Formula; System; Theory; Remark; Gallium-71 quadrupolar coupling C_Q [MHz]; EFG asymmetry parameter η
a-InGaZnO₄ (cooling rate 3 K/ps); "Ga atom (bonded to 4 O and 1 H; to 4 O without the defect; 1.88 Å from the defect) at interstitial H (charge -1; as H on metal; nearest metals In at 1.8 Å, Ga at 1.9 Å, Ga at 2.5 Å, Ga at 2.8 Å and In at 3.8 Å)"; r²SCAN; "such values missed their lab check; a learned potential made the glass; usually not the lowest form at this charge; includes a lasting rearrangement of the glass"; 4.4; 0.47